First-principles data

Compound, Symmetry, Case, measured, Theory, Result
F2H4MnO2, C2/m, -, -, rev-vdW-DF2, photon energy at which the absorption coefficient reaches 10 μm⁻¹ 5.676 eV; optical reflectivity at a wavelength of 589 nm 5.188 %; refractive index n (λ = 589 nm) 1.590; k at 589 nm 0.001; refractive index n (λ = 193 nm) 1.765; k at 193 nm 0.190
K2NiF4-type calcium orthogermanate, -, -, -, SCAN, photon energy at which the absorption coefficient reaches 10 μm⁻¹ 5.250 eV; optical reflectivity at a wavelength of 589 nm 10.46 %; refractive index n (λ = 589 nm) 1.956; k at 589 nm 0.000; refractive index n (λ = 193 nm) 2.517; k at 193 nm 0.408
calcium hydride (CaH2), Fm-3m, -, -, HSE06, photon energy at which the absorption coefficient reaches 10 μm⁻¹ 4.498 eV; optical reflectivity at a wavelength of 589 nm 9.461 %; refractive index n (λ = 589 nm) 1.888; k at 589 nm 0.000; refractive index n (λ = 193 nm) 1.454; k at 193 nm 1.056
AgS3SnTl, Cmcm, "+1.6% biaxial strain in the (001) plane, other dimensions held", -, r²SCAN, photon energy at which the absorption coefficient reaches 10 μm⁻¹ 1.792 eV; optical reflectivity at a wavelength of 589 nm 34.74 %; refractive index n (λ = 589 nm) 3.788; refractive index n (λ = 193 nm) 1.424; k at 193 nm 1.558
ε-iron monosilicide, -, -3% biaxial strain in the (110) plane, -, HSEsol, photon energy at which the absorption coefficient reaches 10 μm⁻¹ 1.437 eV; optical reflectivity at a wavelength of 589 nm 45.27 %; refractive index n (λ = 589 nm) 4.702; k at 589 nm 1.362; refractive index n (λ = 193 nm) 3.008; k at 193 nm 1.856
AuClS2, C222_1, +1% uniaxial strain along [100], -, r2SCAN+D3(BJ), photon energy at which the absorption coefficient reaches 10 μm⁻¹ 1.499 eV; optical reflectivity at a wavelength of 589 nm 46.51 %; refractive index n (λ = 589 nm) 3.474; k at 589 nm 2.442; refractive index n (λ = 193 nm) 1.992; k at 193 nm 1.263
C6H12N2S4, P-1, -, -, MN15, photon energy at which the absorption coefficient reaches 10 μm⁻¹ 3.556 eV; optical reflectivity at a wavelength of 589 nm 12.21 %; refractive index n (λ = 589 nm) 2.074; k at 589 nm 0.000; refractive index n (λ = 193 nm) 1.452; k at 193 nm 0.485
AlHfLaO5, C2/c, -, -, TASK, photon energy at which the absorption coefficient reaches 10 μm⁻¹ 6.426 eV; optical reflectivity at a wavelength of 589 nm 9.010 %; refractive index n (λ = 589 nm) 1.858; k at 589 nm 0.000; refractive index n (λ = 193 nm) 2.394; k at 193 nm 0.145
GaN3SiSn, Cc, -, -, SCAN+rVV10, photon energy at which the absorption coefficient reaches 10 μm⁻¹ 2.618 eV; optical reflectivity at a wavelength of 589 nm 25.21 %; refractive index n (λ = 589 nm) 3.017; k at 589 nm 0.000; refractive index n (λ = 193 nm) 2.260; k at 193 nm 1.402
YCsO2, P63/mmc, -, -, RS-DDH, photon energy at which the absorption coefficient reaches 10 μm⁻¹ 5.356 eV; optical reflectivity at a wavelength of 589 nm 8.722 %; refractive index n (λ = 589 nm) 1.838; k at 589 nm 0.000; refractive index n (λ = 193 nm) 2.097; k at 193 nm 0.266
strontium orthostannate (Sr2SnO4), P4_2/ncm, -0.5% uniaxial strain along [001], -, PBEsol, photon energy at which the absorption coefficient reaches 10 μm⁻¹ 4.045 eV; optical reflectivity at a wavelength of 589 nm 12.56 %; refractive index n (λ = 589 nm) 2.098; k at 589 nm 0.000; refractive index n (λ = 193 nm) 2.304; k at 193 nm 0.926
Bi3SbSe2Te4, Pm, -, -, BEEF-vdW, photon energy at which the absorption coefficient reaches 10 μm⁻¹ 1.267 eV; optical reflectivity at a wavelength of 589 nm 63.67 %; refractive index n (λ = 589 nm) 5.838; refractive index n (λ = 193 nm) 1.299; k at 193 nm 0.861
KNb3O9Rb2, P3m1, at 3 GPa, -, r²SCAN, photon energy at which the absorption coefficient reaches 10 μm⁻¹ 3.681 eV; optical reflectivity at a wavelength of 589 nm 16.87 %; refractive index n (λ = 589 nm) 2.394; k at 589 nm 0.000; refractive index n (λ = 193 nm) 0.903; k at 193 nm 0.740
AsCu3S4, I-42m, -, "AsCu3S4 (enargite, Pmn21): refractive index = 2.82 (least principal value)", r²SCAN, photon energy at which the absorption coefficient reaches 10 μm⁻¹ 0.781 eV; optical reflectivity at a wavelength of 589 nm 29.77 %; refractive index n (λ = 589 nm) 3.105; k at 589 nm 0.913; refractive index n (λ = 193 nm) 2.430; k at 193 nm 1.270
ordered GaP0.75Sb0.25, I-42m, -, -, PBEsol, photon energy at which the absorption coefficient reaches 10 μm⁻¹ 1.983 eV; optical reflectivity at a wavelength of 589 nm 41.90 %; refractive index n (λ = 589 nm) 4.551; k at 589 nm 0.718; refractive index n (λ = 193 nm) 1.068; k at 193 nm 2.707
ordered Sn0.75Ge0.25O2, Immm, -1.6% biaxial strain in the (001) plane, -, HSE06, photon energy at which the absorption coefficient reaches 10 μm⁻¹ 5.486 eV; optical reflectivity at a wavelength of 589 nm 9.143 %; refractive index n (λ = 589 nm) 1.867; k at 589 nm 0.000; refractive index n (λ = 193 nm) 2.071; k at 193 nm 0.220
BeMg2SeTe2, Imm2, -, -, r²SCAN, photon energy at which the absorption coefficient reaches 10 μm⁻¹ 4.050 eV; optical reflectivity at a wavelength of 589 nm 18.78 %; refractive index n (λ = 589 nm) 2.530; k at 589 nm 0.000; refractive index n (λ = 193 nm) 2.022; k at 193 nm 2.430
Al4As4GaInP2, Cm, on the lattice of InGaAl4Sb4P2, -, r²SCAN, photon energy at which the absorption coefficient reaches 10 μm⁻¹ 2.186 eV; optical reflectivity at a wavelength of 589 nm 34.48 %; refractive index n (λ = 589 nm) 3.802; k at 589 nm 0.390; refractive index n (λ = 193 nm) 1.146; k at 193 nm 2.409
yttrium orthosilicate (Y2SiO5), Pnma, -, "Y2SiO5 (phase not stated): refractive index = 1.8 (single crystal, at 420 nm)", PBEsol, photon energy at which the absorption coefficient reaches 10 μm⁻¹ 5.308 eV; optical reflectivity at a wavelength of 589 nm 9.483 %; refractive index n (λ = 589 nm) 1.890; k at 589 nm 0.000; refractive index n (λ = 193 nm) 2.523; k at 193 nm 0.533
Sr2Ca2Bi2Se, I4/mmm, at 1 GPa, -, HSE06, photon energy at which the absorption coefficient reaches 10 μm⁻¹ 1.612 eV; optical reflectivity at a wavelength of 589 nm 36.91 %; refractive index n (λ = 589 nm) 3.776; k at 589 nm 1.062; refractive index n (λ = 193 nm) 0.946; k at 193 nm 1.504
aluminum tetraoxycarbide (Al4CO4), Cmc2_1, +6.75% shear strain between [010] and [100], "unstrained Al4CO4 (orthorhombic): refractive index = 2.01 (at 589 nm, greatest principal value)", GW (G0W0@r2SCAN), photon energy at which the absorption coefficient reaches 10 μm⁻¹ 6.934 eV; optical reflectivity at a wavelength of 589 nm 6.806 %; refractive index n (λ = 589 nm) 1.706; k at 589 nm 0.000; refractive index n (λ = 193 nm) 2.030; k at 193 nm 0.079
AsS3Sc3, Cm, -, -, evGW0@r2SCAN, photon energy at which the absorption coefficient reaches 10 μm⁻¹ 3.885 eV; optical reflectivity at a wavelength of 589 nm 15.32 %; refractive index n (λ = 589 nm) 2.286; k at 589 nm 0.000; refractive index n (λ = 193 nm) 2.402; k at 193 nm 1.495
F6Fr2Pt, Fm-3m, on the lattice of Fr2NiF6, -, HSE06, photon energy at which the absorption coefficient reaches 10 μm⁻¹ 7.202 eV; optical reflectivity at a wavelength of 589 nm 4.682 %; refractive index n (λ = 589 nm) 1.552; k at 589 nm 0.000; refractive index n (λ = 193 nm) 1.800; k at 193 nm 0.000
Al2LuO6Y, P-3m1, -, -, PBEsol, photon energy at which the absorption coefficient reaches 10 μm⁻¹ 5.139 eV; optical reflectivity at a wavelength of 589 nm 11.74 %; refractive index n (λ = 589 nm) 2.042; k at 589 nm 0.000; refractive index n (λ = 193 nm) 2.598; k at 193 nm 0.793